Within optB86b-vdW on r²SCAN geometries, vacancy-mediated migration of nickel in hafnium diboride (HfB2) [P6/mmm] (Hf sublattice, paired with V_Hf, rich limits at the elemental references or the onset of spontaneous vacancy formation, other compounds not considered) (remark: the same calculation in r2SCAN missed its lab check; may not be converged with the cell's size; a lower path may be missing; diffusion in real samples may be far faster) is found to have a Q with thermal equilibrium vacancies (Hf-rich limit) of 9.23 eV and a Q with thermal equilibrium vacancies (B-rich limit) of 6.11 eV.